Relaxed structures from a DFT study of the Ti-terminated C49 TiSi2(010) / 8 Cl atoms per nm² / Si2-terminated C49 TiSi2(010) junction

They can include metastable forms and reference structures, such as a clean host or a free molecule. Learned potentials proposed many of the starting structures, and made any amorphous part.

The stack (Cl5Si69Ti37), relaxed in r2SCAN under constraints:
111
Lattice="7.9037 0 0 0.0681 7.9544 0 0 0 39" pbc="T T F"
Ti 6.33 0.795 6.5
Ti 3.182 2.386 6.5
Ti 0.034 3.977 6.5
Ti 4.79 5.568 6.5
Ti 1.642 7.159 6.5
Si 3.952 0 7.106
Si 0.804 1.591 7.106
Si 5.56 3.182 7.106
Si 2.412 4.773 7.106
Si 7.168 6.364 7.106
Si 0 0 8.683
Si 4.756 1.591 8.683
Si 1.608 3.182 8.683
Si 6.364 4.773 8.683
Si 3.216 6.364 8.683
Ti 2.378 0.795 9.289
Ti 7.134 2.386 9.289
Ti 3.986 3.977 9.289
Ti 0.838 5.568 9.289
Ti 5.594 7.159 9.289
Si 3.952 0 11.299
Si 6.324 0.79 11.268
Si 0.801 1.586 11.287
Si 3.181 2.385 11.262
Si 5.555 3.181 11.294
Si 0.037 3.977 11.253
Si 2.419 4.776 11.293
Si 4.79 5.57 11.265
Si 7.168 6.365 11.288
Si 1.645 7.162 11.263
Ti 4.737 1.592 13.279
Ti 1.626 3.178 13.254
Ti 6.356 4.778 13.252
Ti 3.228 6.364 13.273
Ti 7.971 7.949 13.264
Si 7.101 2.325 13.841
Si 0.868 5.617 13.849
Si 2.364 0.802 13.957
Si 4.002 3.982 13.965
Si 5.591 7.152 13.968
Si 7.934 3.962 15.202
Si 3.206 2.393 15.533
Si 1.617 7.147 15.519
Si 6.342 0.792 15.551
Si 4.787 5.56 15.578
Ti 3.876 0.016 15.975
Ti 0.831 1.644 16.032
Ti 7.223 6.283 16.042
Ti 5.629 3.182 16.096
Ti 2.334 4.746 16.074
Si 0.039 4.059 17.459
Ti 3.124 2.384 18.027
Ti 1.532 6.924 18.022
Cl 0.909 1.339 18.443
Cl 7.04 6.798 18.427
Cl 3.86 7.941 18.368
Cl 5.386 2.834 18.483
Cl 2.939 4.891 18.478
Si 7.775 3.885 20.601
Si 3.178 2.325 20.717
Si 1.558 7.027 20.714
Si 5.506 7.055 22.111
Si 4.74 1.43 22.299
Si 7.031 2.275 22.266
Si 3.928 3.922 22.312
Si 6.235 4.724 22.275
Si 3.218 6.232 22.277
Si 7.795 7.896 22.258
Si 2.288 0.689 22.382
Si 1.498 3.098 22.359
Si 0.74 5.467 22.386
Ti 0.708 1.497 24.302
Ti 5.47 3.08 24.316
Ti 2.327 4.668 24.311
Ti 7.062 6.283 24.296
Ti 3.949 7.842 24.296
Si 6.238 0.702 24.921
Si 3.094 2.281 24.902
Si 7.84 3.886 24.899
Si 4.707 5.464 24.922
Si 1.554 7.061 24.888
Si 2.289 0.696 26.488
Si 7.044 2.293 26.493
Si 3.895 3.874 26.495
Si 0.746 5.472 26.484
Si 5.505 7.061 26.496
Ti 4.664 1.491 27.086
Ti 1.518 3.083 27.086
Ti 6.276 4.675 27.085
Ti 3.123 6.264 27.082
Ti 7.885 7.859 27.082
Si 6.24 0.697 29.087
Si 0.714 1.493 29.079
Si 3.092 2.288 29.087
Si 5.47 3.083 29.079
Si 7.848 3.879 29.087
Si 2.322 4.674 29.079
Si 4.7 5.47 29.087
Si 7.078 6.265 29.079
Si 1.552 7.061 29.087
Si 3.93 7.856 29.079
Ti 2.288 0.697 31.067
Ti 7.044 2.288 31.067
Ti 3.896 3.879 31.067
Ti 0.748 5.47 31.067
Ti 5.504 7.061 31.067
Si 4.666 1.493 31.673
Si 1.518 3.083 31.673
Si 6.274 4.674 31.673
Si 3.126 6.265 31.673
Si 7.882 7.856 31.673

The stack (Cl5Si69Ti37), relaxed in r2SCAN under constraints:
111
Lattice="7.9037 0 0 0.0681 7.9544 0 0 0 39" pbc="T T F"
Ti 6.33 0.795 6.5
Ti 3.182 2.386 6.5
Ti 0.034 3.977 6.5
Ti 4.79 5.568 6.5
Ti 1.642 7.159 6.5
Si 3.952 0 7.106
Si 0.804 1.591 7.106
Si 5.56 3.182 7.106
Si 2.412 4.773 7.106
Si 7.168 6.364 7.106
Si 0 0 8.683
Si 4.756 1.591 8.683
Si 1.608 3.182 8.683
Si 6.364 4.773 8.683
Si 3.216 6.364 8.683
Ti 2.378 0.795 9.289
Ti 7.134 2.386 9.289
Ti 3.986 3.977 9.289
Ti 0.838 5.568 9.289
Ti 5.594 7.159 9.289
Si 6.33 0.794 11.268
Si 0.805 1.59 11.296
Si 3.182 2.385 11.268
Si 5.558 3.179 11.295
Si 0.034 3.977 11.257
Si 2.414 4.772 11.298
Si 4.791 5.567 11.259
Si 7.17 6.365 11.294
Si 1.646 7.16 11.269
Si 4.021 7.953 11.298
Ti 0.002 0.006 13.27
Ti 4.753 1.58 13.273
Ti 1.607 3.188 13.259
Ti 6.365 4.772 13.254
Ti 3.225 6.357 13.263
Si 7.122 2.376 13.904
Si 3.987 3.962 13.931
Si 0.85 5.595 13.904
Si 5.599 7.149 13.934
Si 2.38 0.795 13.952
Si 0.053 3.978 15.416
Si 4.771 5.562 15.51
Si 6.332 0.792 15.556
Si 3.212 2.37 15.571
Si 1.617 7.172 15.568
Ti 0.778 1.662 15.979
Ti 5.612 3.237 15.967
Ti 2.404 4.77 15.983
Ti 7.137 6.296 15.966
Ti 4.044 7.884 16.004
Ti 0.1 3.941 17.855
Ti 4.73 5.596 18.015
Cl 0.773 1.749 18.384
Cl 5.666 3.298 18.41
Cl 2.384 4.757 18.42
Cl 7.137 6.203 18.407
Cl 4.043 7.837 18.383
Si 6.337 0.854 20.928
Si 3.087 2.377 20.932
Si 4.838 5.537 20.942
Si 1.596 7.116 20.928
Si 6.41 4.727 22.549
Si 7.133 2.41 22.592
Si 1.535 3.198 22.58
Si 3.956 3.96 22.638
Si 0.798 5.525 22.573
Si 3.181 6.362 22.639
Si 5.577 7.159 22.63
Si 2.352 0.798 22.659
Si 4.741 1.584 22.652
Si 7.954 7.95 22.668
Ti 0.779 1.595 24.62
Ti 5.552 3.184 24.599
Ti 2.382 4.768 24.599
Ti 7.14 6.339 24.597
Ti 3.999 7.938 24.597
Si 6.31 0.789 25.198
Si 3.164 2.382 25.193
Si 7.918 3.971 25.247
Si 4.764 5.557 25.206
Si 1.612 7.149 25.2
Si 2.356 0.787 26.778
Si 7.108 2.371 26.799
Si 3.964 3.967 26.789
Si 0.82 5.568 26.801
Si 5.575 7.152 26.784
Ti 4.732 1.58 27.379
Ti 1.59 3.173 27.379
Ti 6.339 4.765 27.381
Ti 3.197 6.357 27.381
Ti 7.951 7.946 27.379
Si 6.309 0.786 29.383
Si 0.783 1.582 29.375
Si 3.161 2.377 29.383
Si 5.539 3.173 29.375
Si 7.917 3.968 29.383
Si 2.391 4.764 29.375
Si 4.769 5.559 29.383
Si 7.147 6.355 29.375
Si 1.622 7.15 29.383
Si 3.999 7.945 29.375
Ti 2.357 0.786 31.363
Ti 7.113 2.377 31.363
Ti 3.965 3.968 31.363
Ti 0.818 5.559 31.363
Ti 5.573 7.15 31.363
Si 4.735 1.582 31.969
Si 1.587 3.173 31.969
Si 6.343 4.764 31.969
Si 3.195 6.355 31.969
Si 7.951 7.945 31.969

The stack (Cl5Si65Ti35), relaxed in r2SCAN under constraints:
105
Lattice="7.9037 0 0 0.0681 7.9544 0 0 0 39" pbc="T T F"
Ti 6.33 0.795 6.5
Ti 3.182 2.386 6.5
Ti 0.034 3.977 6.5
Ti 4.79 5.568 6.5
Ti 1.642 7.159 6.5
Si 3.952 0 7.106
Si 0.804 1.591 7.106
Si 5.56 3.182 7.106
Si 2.412 4.773 7.106
Si 7.168 6.364 7.106
Si 0 0 8.683
Si 4.756 1.591 8.683
Si 1.608 3.182 8.683
Si 6.364 4.773 8.683
Si 3.216 6.364 8.683
Ti 2.378 0.795 9.289
Ti 7.134 2.386 9.289
Ti 3.986 3.977 9.289
Ti 0.838 5.568 9.289
Ti 5.594 7.159 9.289
Si 3.954 0 11.286
Si 6.331 0.795 11.259
Si 0.803 1.592 11.286
Si 3.185 2.386 11.264
Si 5.558 3.181 11.294
Si 0.036 3.979 11.265
Si 2.412 4.773 11.289
Si 4.787 5.566 11.265
Si 7.171 6.362 11.293
Si 1.641 7.159 11.261
Ti 4.76 1.591 13.261
Ti 1.606 3.174 13.257
Ti 6.364 4.769 13.266
Ti 3.219 6.37 13.261
Ti 0.068 7.953 13.26
Si 2.38 0.8 13.927
Si 7.136 2.397 13.908
Si 5.6 7.147 13.895
Si 3.958 3.996 13.957
Si 0.861 5.54 13.952
Si 6.325 0.791 15.467
Si 3.119 2.461 15.507
Si 0.122 3.952 15.523
Si 4.733 5.589 15.508
Si 1.702 7.086 15.473
Ti 3.943 0.048 15.991
Ti 0.81 1.518 15.986
Ti 5.566 3.194 16.007
Ti 7.177 6.359 15.981
Cl 5.515 3.195 18.218
Cl 0.859 1.39 18.311
Cl 2.303 5.086 18.274
Cl 7.248 6.444 18.309
Cl 3.906 7.929 18.311
Ti 1.645 7.079 19.292
Si 2.373 0.769 21.334
Si 7.118 2.382 21.346
Si 3.981 3.911 21.347
Si 0.814 5.524 21.332
Si 4.774 1.565 21.385
Si 1.595 3.143 21.388
Si 6.322 4.735 21.388
Si 3.215 6.317 21.365
Si 5.58 7.128 21.376
Si 7.951 7.933 21.371
Ti 0.788 1.566 23.417
Ti 2.404 4.732 23.41
Ti 7.146 6.334 23.416
Ti 4.015 7.92 23.416
Ti 5.548 3.149 23.45
Si 6.314 0.764 23.938
Si 3.171 2.354 23.923
Si 7.925 3.945 23.926
Si 4.78 5.534 23.94
Si 1.629 7.126 23.877
Si 2.365 0.756 25.526
Si 7.122 2.358 25.548
Si 3.972 3.94 25.549
Si 0.827 5.542 25.526
Si 5.582 7.127 25.549
Ti 4.743 1.555 26.17
Ti 1.596 3.149 26.167
Ti 6.352 4.743 26.169
Ti 3.201 6.33 26.166
Ti 7.963 7.923 26.166
Si 6.318 0.762 28.162
Si 0.793 1.558 28.155
Si 3.17 2.353 28.162
Si 5.548 3.149 28.155
Si 7.926 3.944 28.162
Si 2.401 4.74 28.155
Si 4.778 5.535 28.162
Si 7.156 6.331 28.155
Si 1.631 7.126 28.162
Si 4.009 7.921 28.155
Ti 2.366 0.762 30.143
Ti 7.122 2.353 30.143
Ti 3.974 3.944 30.143
Ti 0.827 5.535 30.143
Ti 5.582 7.126 30.143
Si 4.744 1.558 30.749
Si 1.597 3.149 30.749
Si 6.352 4.74 30.749
Si 3.205 6.331 30.749
Si 7.96 7.921 30.749

The stack (Cl5Si67Ti36), relaxed in r2SCAN under constraints:
108
Lattice="7.9037 0 0 0.0681 7.9544 0 0 0 39" pbc="T T F"
Ti 6.33 0.795 6.5
Ti 3.182 2.386 6.5
Ti 0.034 3.977 6.5
Ti 4.79 5.568 6.5
Ti 1.642 7.159 6.5
Si 3.952 0 7.106
Si 0.804 1.591 7.106
Si 5.56 3.182 7.106
Si 2.412 4.773 7.106
Si 7.168 6.364 7.106
Si 0 0 8.683
Si 4.756 1.591 8.683
Si 1.608 3.182 8.683
Si 6.364 4.773 8.683
Si 3.216 6.364 8.683
Ti 2.378 0.795 9.289
Ti 7.134 2.386 9.289
Ti 3.986 3.977 9.289
Ti 0.838 5.568 9.289
Ti 5.594 7.159 9.289
Si 6.33 0.794 11.254
Si 0.805 1.593 11.289
Si 3.183 2.386 11.26
Si 5.561 3.18 11.289
Si 0.035 3.978 11.257
Si 2.412 4.773 11.291
Si 4.79 5.567 11.258
Si 7.167 6.364 11.289
Si 1.641 7.16 11.258
Si 4.02 7.952 11.291
Ti 7.902 0.003 13.254
Ti 4.761 1.586 13.258
Ti 1.609 3.188 13.26
Ti 6.364 4.771 13.257
Ti 3.215 6.359 13.261
Si 2.378 0.8 13.897
Si 7.137 2.39 13.891
Si 3.993 3.97 13.901
Si 0.831 5.578 13.899
Si 5.593 7.147 13.899
Si 6.334 0.791 15.456
Si 3.174 2.383 15.509
Si 7.924 3.989 15.488
Si 4.804 5.549 15.511
Si 1.651 7.171 15.49
Ti 3.977 0.003 15.985
Ti 0.782 1.587 15.998
Ti 5.577 3.15 15.993
Ti 2.401 4.78 16.009
Ti 7.163 6.389 16.014
Cl 2.202 4.863 18.215
Cl 4.154 0.073 18.325
Cl 0.627 1.459 18.348
Cl 5.745 2.971 18.329
Cl 7.159 6.566 18.359
Ti 6.368 0.786 19.585
Si 3.031 2.397 20.072
Si 4.711 5.482 20.076
Si 7.084 2.36 21.593
Si 0.806 5.547 21.625
Si 7.955 7.91 21.58
Si 2.315 0.766 21.734
Si 4.736 1.553 21.689
Si 6.357 4.712 21.731
Si 3.123 6.345 21.732
Si 5.571 7.15 21.694
Si 1.508 3.212 21.772
Si 3.925 3.946 21.855
Ti 0.738 1.564 23.723
Ti 5.526 3.129 23.742
Ti 7.149 6.34 23.708
Ti 3.975 7.934 23.729
Ti 2.342 4.767 23.773
Si 6.287 0.758 24.286
Si 3.122 2.363 24.29
Si 7.886 3.953 24.328
Si 4.753 5.536 24.274
Si 1.595 7.146 24.327
Si 2.333 0.778 25.899
Si 7.084 2.352 25.895
Si 3.941 3.952 25.881
Si 0.788 5.547 25.906
Si 5.549 7.127 25.879
Ti 4.708 1.564 26.499
Ti 1.562 3.156 26.503
Ti 6.315 4.747 26.501
Ti 3.172 6.339 26.499
Ti 7.924 7.93 26.502
Si 6.283 0.77 28.497
Si 0.757 1.565 28.489
Si 3.135 2.36 28.497
Si 5.513 3.156 28.489
Si 7.891 3.951 28.497
Si 2.365 4.747 28.489
Si 4.743 5.542 28.497
Si 7.121 6.338 28.489
Si 1.595 7.133 28.497
Si 3.973 7.929 28.489
Ti 2.331 0.77 30.477
Ti 7.087 2.36 30.477
Ti 3.939 3.951 30.477
Ti 0.791 5.542 30.477
Ti 5.547 7.133 30.477
Si 4.709 1.565 31.083
Si 1.561 3.156 31.083
Si 6.317 4.747 31.083
Si 3.169 6.338 31.083
Si 7.925 7.929 31.083

The stack (Cl5Si67Ti36, net moment 6.1 μB), relaxed in r2SCAN under constraints:
108
Lattice="7.9037 0 0 0.0681 7.9544 0 0 0 39" pbc="T T F"
Ti 6.33 0.795 6.5
Ti 3.182 2.386 6.5
Ti 0.034 3.977 6.5
Ti 4.79 5.568 6.5
Ti 1.642 7.159 6.5
Si 3.952 0 7.106
Si 0.804 1.591 7.106
Si 5.56 3.182 7.106
Si 2.412 4.773 7.106
Si 7.168 6.364 7.106
Si 0 0 8.683
Si 4.756 1.591 8.683
Si 1.608 3.182 8.683
Si 6.364 4.773 8.683
Si 3.216 6.364 8.683
Ti 2.378 0.795 9.289
Ti 7.134 2.386 9.289
Ti 3.986 3.977 9.289
Ti 0.838 5.568 9.289
Ti 5.594 7.159 9.289
Si 3.952 0.001 11.296
Si 6.331 0.795 11.269
Si 0.804 1.591 11.298
Si 3.182 2.387 11.269
Si 5.56 3.181 11.296
Si 0.035 3.976 11.271
Si 2.412 4.774 11.295
Si 4.79 5.568 11.26
Si 7.168 6.363 11.295
Si 1.642 7.16 11.271
Ti 7.902 0.004 13.268
Ti 4.756 1.591 13.269
Ti 1.611 3.178 13.268
Ti 6.359 4.777 13.253
Ti 3.221 6.359 13.253
Si 2.378 0.792 13.921
Si 7.134 2.388 13.921
Si 3.993 3.989 13.916
Si 0.839 5.568 13.914
Si 5.588 7.149 13.917
Si 6.322 0.805 15.517
Si 3.192 2.377 15.51
Si 0.047 3.978 15.513
Si 4.79 5.569 15.52
Si 1.628 7.157 15.516
Ti 5.538 3.234 15.986
Ti 2.464 4.792 15.988
Ti 7.117 6.343 15.982
Ti 4.041 7.902 15.986
Ti 0.808 1.592 16.089
Ti 4.79 5.576 17.999
Cl 0.861 1.616 18.304
Cl 5.518 3.279 18.335
Cl 2.498 4.835 18.338
Cl 7.093 6.276 18.33
Cl 4.029 7.855 18.332
Si 6.397 0.854 20.649
Si 4.78 5.539 20.722
Si 2.412 0.853 22.156
Si 1.627 3.201 22.2
Si 0.862 5.55 22.152
Si 4.746 1.623 22.325
Si 3.971 3.956 22.344
Si 6.453 4.761 22.329
Si 3.158 6.442 22.322
Si 0.17 7.925 22.318
Si 7.189 2.407 22.351
Si 5.633 7.188 22.41
Ti 3.963 0.028 24.342
Ti 0.855 1.606 24.34
Ti 2.426 4.794 24.332
Ti 7.208 6.36 24.342
Ti 5.589 3.206 24.36
Si 6.366 0.809 24.873
Si 3.208 2.415 24.909
Si 0.072 3.982 24.908
Si 4.81 5.591 24.891
Si 1.668 7.175 24.904
Si 2.407 0.812 26.495
Si 7.163 2.397 26.491
Si 4.014 4 26.5
Si 0.868 5.584 26.496
Si 5.625 7.179 26.488
Ti 0.03 0.016 27.106
Ti 4.787 1.607 27.106
Ti 1.637 3.199 27.107
Ti 6.393 4.791 27.108
Ti 3.246 6.381 27.108
Si 3.982 0.018 29.095
Si 6.36 0.813 29.103
Si 0.834 1.608 29.095
Si 3.212 2.404 29.103
Si 5.59 3.199 29.095
Si 0.064 3.995 29.103
Si 2.442 4.79 29.095
Si 4.82 5.586 29.103
Si 7.198 6.381 29.095
Si 1.672 7.177 29.103
Ti 2.408 0.813 31.083
Ti 7.164 2.404 31.083
Ti 4.016 3.995 31.083
Ti 0.868 5.586 31.083
Ti 5.624 7.177 31.083
Si 0.03 0.018 31.689
Si 4.786 1.608 31.689
Si 1.638 3.199 31.689
Si 6.394 4.79 31.689
Si 3.246 6.381 31.689

The stack (Cl5Si69Ti37, net moment 6.5 μB), relaxed in r2SCAN under constraints:
111
Lattice="7.9037 0 0 0.0681 7.9544 0 0 0 39" pbc="T T F"
Ti 6.33 0.795 6.5
Ti 3.182 2.386 6.5
Ti 0.034 3.977 6.5
Ti 4.79 5.568 6.5
Ti 1.642 7.159 6.5
Si 3.952 0 7.106
Si 0.804 1.591 7.106
Si 5.56 3.182 7.106
Si 2.412 4.773 7.106
Si 7.168 6.364 7.106
Si 0 0 8.683
Si 4.756 1.591 8.683
Si 1.608 3.182 8.683
Si 6.364 4.773 8.683
Si 3.216 6.364 8.683
Ti 2.378 0.795 9.289
Ti 7.134 2.386 9.289
Ti 3.986 3.977 9.289
Ti 0.838 5.568 9.289
Ti 5.594 7.159 9.289
Si 3.954 0.002 11.298
Si 6.332 0.796 11.277
Si 0.804 1.591 11.301
Si 3.182 2.386 11.275
Si 5.56 3.182 11.301
Si 7.937 3.976 11.277
Si 2.411 4.771 11.298
Si 4.79 5.568 11.267
Si 7.168 6.364 11.301
Si 1.643 7.159 11.267
Ti 4.756 1.598 13.272
Ti 1.609 3.175 13.272
Ti 6.362 4.78 13.261
Ti 3.217 6.364 13.254
Ti 0.072 7.947 13.261
Si 2.381 0.788 13.927
Si 3.985 3.985 13.927
Si 0.837 5.555 13.93
Si 5.597 7.172 13.93
Si 7.135 2.386 13.954
Si 3.183 2.386 15.543
Si 4.812 5.57 15.5
Si 1.623 7.157 15.5
Si 6.306 0.809 15.57
Si 0.061 3.964 15.57
Ti 0.829 1.527 15.991
Ti 5.537 3.245 15.991
Ti 2.453 4.833 15.97
Ti 7.169 6.364 15.991
Ti 3.981 7.894 15.97
Ti 4.847 5.527 18
Ti 1.59 7.2 18
Cl 0.873 1.507 18.367
Cl 5.495 3.266 18.367
Cl 2.466 4.878 18.384
Cl 7.171 6.364 18.395
Cl 3.971 7.85 18.384
Si 6.258 0.848 20.759
Si 0.119 3.925 20.759
Si 4.795 5.477 20.793
Si 1.649 7.249 20.793
Si 2.411 0.861 22.394
Si 4.721 1.618 22.417
Si 1.657 3.154 22.417
Si 3.967 3.911 22.395
Si 7.898 0.013 22.478
Si 7.141 2.386 22.491
Si 6.384 4.76 22.477
Si 0.843 5.555 22.456
Si 3.223 6.363 22.463
Si 5.603 7.171 22.456
Ti 3.946 0.001 24.416
Ti 0.824 1.581 24.432
Ti 5.554 3.191 24.432
Ti 2.433 4.772 24.416
Ti 7.175 6.363 24.41
Si 6.332 0.799 25.016
Si 0.047 3.973 25.016
Si 4.795 5.571 25.03
Si 1.652 7.155 25.03
Si 3.189 2.386 25.073
Si 2.382 0.786 26.627
Si 7.142 2.386 26.603
Si 3.998 3.986 26.627
Si 0.847 5.566 26.607
Si 5.6 7.161 26.607
Ti 4.767 1.589 27.2
Ti 1.612 3.183 27.2
Ti 6.374 4.776 27.201
Ti 3.224 6.363 27.204
Ti 0.074 7.951 27.201
Si 3.96 0 29.198
Si 6.338 0.795 29.206
Si 0.812 1.591 29.198
Si 3.19 2.386 29.206
Si 5.568 3.182 29.198
Si 0.043 3.977 29.206
Si 2.421 4.772 29.198
Si 4.798 5.568 29.206
Si 7.176 6.363 29.198
Si 1.651 7.159 29.206
Ti 2.386 0.795 31.186
Ti 7.142 2.386 31.186
Ti 3.994 3.977 31.186
Ti 0.847 5.568 31.186
Ti 5.602 7.159 31.186
Si 0.008 0 31.792
Si 4.764 1.591 31.792
Si 1.617 3.182 31.792
Si 6.372 4.772 31.792
Si 3.225 6.363 31.792

The stack (Cl5Si69Ti37, net moment 6.5 μB), relaxed in r2SCAN under constraints:
111
Lattice="7.9037 0 0 0.0681 7.9544 0 0 0 39" pbc="T T F"
Ti 6.33 0.795 6.5
Ti 3.182 2.386 6.5
Ti 0.034 3.977 6.5
Ti 4.79 5.568 6.5
Ti 1.642 7.159 6.5
Si 3.952 0 7.106
Si 0.804 1.591 7.106
Si 5.56 3.182 7.106
Si 2.412 4.773 7.106
Si 7.168 6.364 7.106
Si 0 0 8.683
Si 4.756 1.591 8.683
Si 1.608 3.182 8.683
Si 6.364 4.773 8.683
Si 3.216 6.364 8.683
Ti 2.378 0.795 9.289
Ti 7.134 2.386 9.289
Ti 3.986 3.977 9.289
Ti 0.838 5.568 9.289
Ti 5.594 7.159 9.289
Si 6.329 0.795 11.276
Si 0.804 1.59 11.301
Si 3.18 2.385 11.276
Si 5.558 3.18 11.298
Si 7.937 3.976 11.267
Si 2.412 4.772 11.301
Si 4.79 5.567 11.267
Si 7.169 6.364 11.298
Si 1.643 7.159 11.276
Si 4.02 7.953 11.301
Ti 7.903 0.004 13.272
Ti 4.755 1.584 13.272
Ti 1.605 3.187 13.26
Ti 6.362 4.771 13.255
Ti 3.218 6.355 13.26
Si 7.13 2.39 13.929
Si 3.983 3.963 13.931
Si 0.838 5.577 13.927
Si 5.594 7.151 13.931
Si 2.378 0.795 13.951
Si 0.054 3.976 15.499
Si 4.768 5.564 15.502
Si 6.327 0.793 15.553
Si 3.208 2.372 15.57
Si 1.614 7.168 15.559
Ti 0.783 1.652 15.987
Ti 5.6 3.24 15.971
Ti 2.41 4.771 15.995
Ti 7.126 6.301 15.972
Ti 4.037 7.887 15.993
Ti 0.09 3.921 18
Ti 4.737 5.601 18.001
Cl 0.795 1.675 18.361
Cl 5.614 3.284 18.382
Cl 2.397 4.794 18.404
Cl 7.124 6.249 18.385
Cl 3.999 7.833 18.369
Si 6.423 0.746 20.757
Si 3.189 2.256 20.754
Si 0.086 4.007 20.793
Si 4.702 5.581 20.795
Si 2.379 0.723 22.423
Si 0.883 5.593 22.387
Si 3.166 6.371 22.408
Si 0.14 7.898 22.404
Si 4.766 1.55 22.487
Si 7.151 2.334 22.468
Si 1.636 3.131 22.479
Si 3.994 3.928 22.455
Si 6.375 4.74 22.454
Si 5.62 7.144 22.472
Ti 0.828 1.55 24.433
Ti 5.585 3.157 24.409
Ti 2.427 4.748 24.414
Ti 7.194 6.315 24.412
Ti 4.026 7.908 24.435
Si 6.348 0.753 25.015
Si 3.201 2.35 25.019
Si 0.06 3.941 25.031
Si 4.81 5.532 25.026
Si 1.655 7.121 25.071
Si 2.401 0.766 26.62
Si 7.153 2.348 26.604
Si 4.003 3.938 26.606
Si 0.853 5.523 26.628
Si 5.614 7.121 26.609
Ti 4.777 1.556 27.199
Ti 1.627 3.144 27.202
Ti 6.38 4.732 27.203
Ti 3.238 6.323 27.202
Ti 0.083 7.916 27.2
Si 6.348 0.756 29.205
Si 0.822 1.551 29.198
Si 3.2 2.347 29.205
Si 5.578 3.142 29.198
Si 0.052 3.938 29.205
Si 2.43 4.733 29.198
Si 4.808 5.529 29.205
Si 7.186 6.324 29.198
Si 1.66 7.12 29.205
Si 4.038 7.915 29.198
Ti 2.396 0.756 31.186
Ti 7.152 2.347 31.186
Ti 4.004 3.938 31.186
Ti 0.856 5.529 31.186
Ti 5.612 7.12 31.186
Si 4.774 1.551 31.792
Si 1.626 3.142 31.792
Si 6.382 4.733 31.792
Si 3.234 6.324 31.792
Si 0.086 7.915 31.792

One of the parted halves (Cl5Si30Ti21), relaxed in r2SCAN with the first 20 atoms held:
56
Lattice="7.9037 0 0 0.0681 7.9544 0 0 0 39" pbc="T T F"
Ti 6.33 0.795 6.5
Ti 3.182 2.386 6.5
Ti 0.034 3.977 6.5
Ti 4.79 5.568 6.5
Ti 1.642 7.159 6.5
Si 3.952 0 7.106
Si 0.804 1.591 7.106
Si 5.56 3.182 7.106
Si 2.412 4.773 7.106
Si 7.168 6.364 7.106
Si 0 0 8.683
Si 4.756 1.591 8.683
Si 1.608 3.182 8.683
Si 6.364 4.773 8.683
Si 3.216 6.364 8.683
Ti 2.378 0.795 9.289
Ti 7.134 2.386 9.289
Ti 3.986 3.977 9.289
Ti 0.838 5.568 9.289
Ti 5.594 7.159 9.289
Si 3.951 0.001 11.293
Si 6.331 0.796 11.263
Si 0.804 1.591 11.296
Si 3.181 2.386 11.263
Si 5.561 3.18 11.293
Si 0.035 3.977 11.265
Si 2.411 4.773 11.293
Si 4.79 5.568 11.254
Si 7.169 6.363 11.293
Si 1.642 7.16 11.265
Ti 0.002 0.005 13.271
Ti 4.756 1.591 13.272
Ti 1.606 3.177 13.271
Ti 6.359 4.777 13.254
Ti 3.221 6.359 13.254
Si 2.38 0.792 13.925
Si 7.132 2.39 13.924
Si 3.985 3.975 13.899
Si 0.838 5.568 13.916
Si 5.595 7.161 13.899
Si 6.32 0.806 15.522
Si 3.192 2.376 15.523
Si 0.047 3.979 15.52
Si 4.79 5.568 15.456
Si 1.63 7.157 15.52
Ti 5.533 3.239 15.988
Ti 2.469 4.792 15.982
Ti 7.112 6.344 15.982
Ti 4.047 7.898 15.988
Ti 0.804 1.591 16.1
Ti 4.79 5.568 17.889
Cl 0.805 1.589 18.307
Cl 5.511 3.32 18.354
Cl 2.541 4.853 18.351
Cl 7.039 6.284 18.351
Cl 4.07 7.816 18.354

One of the parted halves (Si37Ti15), relaxed in r2SCAN with the first 20 atoms held:
52
Lattice="7.9037 0 0 0.0681 7.9544 0 0 0 39" pbc="T T F"
Si 3.982 0.018 29.095
Si 6.36 0.813 29.103
Si 0.834 1.608 29.095
Si 3.212 2.404 29.103
Si 5.59 3.199 29.095
Si 0.064 3.995 29.103
Si 2.442 4.79 29.095
Si 4.82 5.586 29.103
Si 7.198 6.381 29.095
Si 1.672 7.177 29.103
Ti 2.408 0.813 31.083
Ti 7.164 2.404 31.083
Ti 4.016 3.995 31.083
Ti 0.868 5.586 31.083
Ti 5.624 7.177 31.083
Si 0.03 0.018 31.689
Si 4.786 1.608 31.689
Si 1.638 3.199 31.689
Si 6.394 4.79 31.689
Si 3.246 6.381 31.689
Si 6.39 0.854 20.639
Si 4.799 5.551 20.638
Si 2.415 0.848 22.166
Si 1.64 3.2 22.209
Si 0.865 5.554 22.164
Si 4.747 1.63 22.324
Si 7.194 2.418 22.342
Si 3.99 3.985 22.34
Si 6.438 4.775 22.324
Si 3.183 6.428 22.311
Si 0.166 7.929 22.314
Si 5.626 7.179 22.397
Ti 3.968 0.036 24.341
Ti 0.857 1.609 24.334
Ti 2.421 4.793 24.333
Ti 7.214 6.367 24.342
Ti 5.591 3.201 24.362
Si 6.37 0.811 24.869
Si 3.208 2.417 24.91
Si 0.069 3.985 24.909
Si 4.811 5.591 24.871
Si 1.673 7.178 24.902
Si 2.408 0.815 26.495
Si 7.164 2.397 26.491
Si 4.016 4.004 26.492
Si 0.869 5.587 26.495
Si 5.625 7.178 26.478
Ti 0.029 0.019 27.106
Ti 4.787 1.608 27.106
Ti 1.638 3.2 27.107
Ti 6.392 4.793 27.106
Ti 3.247 6.382 27.106
